Compound, System, Functional, Remark, Reaction energy of the ligand's uptake [eV]
bare beta-Ga₂O₃(010), "reaction GaCl3* + CO(g) → GaCl3(CO)* at a top Ga atom (originally bonded to 3 O), in-plane supercell area: 1.37 nm2", RPBE//r2SCAN+rVV10, "not checked against measurements; a state may be metastable; the surface is metastable, as it has a lower form", 0.73
amorphous AlF₃, "reaction AlBr* + F* + HBr(g) → AlBr2* + HF(g) at a top Al atom (originally bonded to 5 F), in-plane supercell area: 1.39 nm2", ωB97M-V//r2SCAN+rVV10, not checked against measurements; one site of one small amorphous model, 0.47
amorphous HfF4, "reaction Hf(CH3)3* + F* + Al(CH3)3(g) → Hf(CH3)4* + AlF(CH3)2(g) at a top Hf atom (originally bonded to 6 F), 1.39 nm² cell", ωB97M-V//r2SCAN+rVV10, not checked against measurements; one site of one small amorphous model, 1.03
(111)-oriented bixbyite Y₂O₃ with a clean surface, "reaction Y(acac)* + Hacac(g) → Y(acac)2* + H* (on O) at a top Y atom (originally bonded to 5 O), in-plane supercell area: 1.94 nm2", RPBE//r2SCAN+rVV10, not checked against measurements; a state may be metastable, -0.62
clean α-Fe₂O₃(01-12), "reaction Fe(acac)2* + Hacac(g) → Fe(acac)3* + H* (on O) at a top Fe atom (originally bonded to 5 O), in-plane supercell area: 1.35 nm2", RPBE//r2SCAN+rVV10, not checked against measurements; a state may be metastable; crowded by its periodic images, 0.10
bare monoclinic HfO2(-111), "reaction Hf* + CH3SH(g) → Hf(SCH3)* + H* (on O) at a top Hf atom (originally bonded to 6 O), 1.31 nm² cell", HSE06-D3(BJ)//r2SCAN+rVV10, not checked against measurements, -2.03
adsorbate-free rutile-type TiO₂(110), "reaction Ti(CF3COO)3* + CF3COOH(g) → Ti(CF3COO)4* + H* (on O) at a top Ti atom (originally bonded to 5 O), in-plane supercell area: 1.15 nm2", RPBE//r2SCAN+rVV10, not checked against measurements; a state may be metastable; crowded by its periodic images; sensitive to the slab's thickness, 0.52
fluorinated α-Al₂O₃(0001) with 15.3 F/nm², "reaction Al(Me2amd)* + F* + H(Me2amd)(g) → Al(Me2amd)2* + HF(g) (Me2amd = N,N'-dimethylacetamidinate) at a top Al atom (originally bonded to 3 O and 3 F), in-plane supercell area: 1.37 nm2", rev-vdW-DF2//r2SCAN+rVV10, not checked against measurements, 0.45
GaF3(01-12) at its fivefold site, "reaction Ga* + F* + SiCl4(g) → GaCl* + SiFCl3(g) at a top Ga atom (originally bonded to 5 F), 2.01 nm² cell", r2SCAN+rVV10, not checked against measurements; a state may be metastable, -0.59
ZrF₄(100) in the β phase, "reaction Zr* + F* + CF3COOH(g) → Zr(CF3COO)* + HF(g) at a top Zr atom (originally bonded to 6 F), in-plane supercell area: 1.54 nm2", rev-vdW-DF2//r2SCAN+rVV10, not checked against measurements, -0.22
ZnF2(110), "reaction Zn* + F* + C2H6(g) → Zn(C2H5)* + HF(g) at a top Zn atom (originally bonded to 5 F), 1.65 nm² cell", r2SCAN+rVV10, not checked against measurements; a state may be metastable, 2.14
NiCl₂(10-14) slab, "reaction Ni* + NH3(g) → Ni(NH3)* at a top Ni atom (originally bonded to 5 Cl), in-plane supercell area: 1.44 nm2", r2SCAN+rVV10, not checked against measurements, -1.27
MgF2(110), "reaction Mg* + F* + HBr(g) → MgBr* + HF(g) at a top Mg atom (originally bonded to 5 F), 1.58 nm² cell", RPBE//r2SCAN+rVV10, not checked against measurements; a state may be metastable, 1.27
(100)-oriented MgO with a clean surface, "reaction Mg* + H(Me2amd)(g) → Mg(Me2amd)* + H* (on O) (Me2amd = N,N'-dimethylacetamidinate) at a top Mg atom (originally bonded to 5 O), in-plane supercell area: 1.41 nm2", r2SCAN+rVV10, not checked against measurements; a state may be metastable, -0.93
LaCl₃(10-10) slab, "reaction La* + THF(g) → La(THF)* at a top La atom (originally bonded to 8 Cl), in-plane supercell area: 1.96 nm2", rev-vdW-DF2//r2SCAN+rVV10, not checked against measurements, -1.14
fluorine-terminated m-HfO₂(-111) with a F surface density of 18.3 nm⁻², "reaction Hf(acac)3* + F* + Hacac(g) → Hf(acac)4* + HF(g) at a top Hf atom (originally bonded to already come out onto the surface, 6.3 Å from its site, and has 6 F), 1.31 nm² cell of a rebuilt version of the surface", r2SCAN+rVV10, "not checked against measurements; a state may be metastable; crowded by its periodic images; the surface has many rebuilt forms, and lower ones may exist; the surface is metastable, as it has a lower form", 0.69
β-ZrF₄(100) with one additional formula unit of ZrF₄, "reaction Zr(CH3)* + F* + Al(CH3)3(g) → Zr(CH3)2* + AlF(CH3)2(g) at the added Zr atom (originally bonded to 6 F), in-plane supercell area: 1.54 nm2", ωB97M-V//r2SCAN+rVV10, not checked against measurements, 0.23
"fluorinated monoclinic ZrO2(-111), with 18.0 F per nm²", "reaction Zr* + THF(g) → Zr(THF)* at a top Zr atom (originally bonded to already come out onto the surface, 6.4 Å from its site, and has 6 F), in a rebuilt form of the surface, 1.33 nm² cell", ωB97M-V//r2SCAN+rVV10, "not checked against measurements; includes a rearrangement of the surface; the surface has many rebuilt forms, and lower ones may exist; the surface is metastable, as it has a lower form", -1.68
amorphous AlOF, "reaction Al(NMe2)* + F* + Ga(NMe2)3(g) → Al(NMe2)2* + GaF(NMe2)2(g) at a top Al atom (originally bonded to 4 F and 2 O), 1.39 nm² cell of a rebuilt version of the surface", HSE06-D3(BJ)//r2SCAN+rVV10, not checked against measurements; one site of one small amorphous model, 0.15
YF₃(010) slab, "reaction Y* + F* + Ga(NMe2)3(g) → Y(NMe2)* + GaF(NMe2)2(g) at a top Y atom (originally bonded to 8 F), in-plane supercell area: 1.66 nm2", HSE06-D3(BJ)//r2SCAN+rVV10, not checked against measurements, 0.67
LaF₃(0001) slab, "reaction La* + F* + CH3OH(g) → La(OCH3)* + HF(g) at a top La atom (originally bonded to 9 F), in-plane supercell area: 1.33 nm2", r2SCAN+rVV10, not checked against measurements, 0.56
CoCl₂(10-14) slab, "reaction Co* + Cl* + C2H6(g) → Co(C2H5)* + HCl(g) at a top Co atom (originally bonded to 5 Cl), in-plane supercell area: 1.49 nm2", RPBE//r2SCAN+rVV10, not checked against measurements; another spin state is close in energy; its electronic state is in doubt, 1.76
Co(0001) with an adatom, "reaction Co(PF3)* + PF3(g) → Co(PF3)2* at the added Co atom (originally bonded to 3 Co), 1.31 nm² cell", rev-vdW-DF2//r2SCAN+rVV10, not checked against measurements; a state may be metastable, -1.32
bare bixbyite In2O3(111), "reaction In(OCH3)* + CH3OH(g) → In(OCH3)2* + H* (on O) at a top In atom (originally bonded to 5 O), 1.78 nm² cell", rev-vdW-DF2//r2SCAN+rVV10, not checked against measurements; a state may be metastable, -1.57